DFT results

[r²SCAN+rVV10] Sr3P2 (strontium phosphide) (I-42d): volumetric mass density = 3.59 g/cm³, energy relative to competing phases = -24 meV per atom, E_coh = 3.86 eV per atom; vs experimental value: Sr3P2 (phase not stated): density 2.68 g/cm³
[perturbation theory (r²SCAN)] Mg3BiSb5 (magnesium bismuth antimonide) (I212121), temperature: 900, bands: hse06, carriers: electrons, doping: 19: ion-clamped dielectric constant passed to AMSET = 14.9